crystal  space group  method  result
hafnium pyrophosphate (HfP2O7)  P2_1/c, monoclinic  r²SCAN  electron effective mass me* at 10° from a 1.1 mₑ; electron effective mass at 10° from the normal to the ab plane 2.2 mₑ; electron effective mass along b 2.6 mₑ
iron indium sulfide (FeIn2S4)  I-42m, tetragonal  r2SCAN+rVV10  me* (∥ ab) 0.47 mₑ; electron effective mass along [001] 0.37 mₑ